Rb2Mg2SbBi [P4mm] | vdW-DF | volume: 37 Å³/atom
Sn3SiGe4 [Pmm2], at 1.5 gigapascals | GFN1-xTB (tight binding) | volume: 26 Å³/atom
NaYSSe [R3m] | TPSS | volume: 24 Å³/atom
Hf2ZrRu3Fe3Si3 [Imm2] | GGA-PBEsol | volume: 14 Å³/atom
La2C2N4ClF [Pm] | GGA-PBEsol | volume: 15 Å³/atom
Al2BP3 [P3m1] | DFT-LDA | volume: 17 Å³/atom
CdSiF6 [Fm-3m] | DFT-LDA | volume: 14 Å³/atom
In6Al2Sb5As3 [Cm] | GGA-PBEsol | volume: 31 Å³/atom
SrMg2P2 [P-3m1] | GGA-PBEsol | volume: 23 Å³/atom
TaIrRhZn [I-4m2], under uniaxial strain of -0.75% in the [001] direction | LAK | volume: 15 Å³/atom
SrCuGe3 [I4mm] | GGA-PBEsol | volume: 19 Å³/atom
FeRuB2 [Imm2] | GGA-PBEsol | volume: 9 Å³/atom
tricopper silicide (Cu3Si) [I4/mmm] | r2SCAN+SOC | volume: 12 Å³/atom
Na2CaGeCl6 [R3], -1.5% equibiaxial strain in (0001) | PET-OMAD-S (machine-learned potential) | volume: 25 Å³/atom
Sc2SbSe [P4/mmm] | r²SCAN | volume: 23 Å³/atom
CaPtGa2Sn [Fmm2] | WC | volume: 21 Å³/atom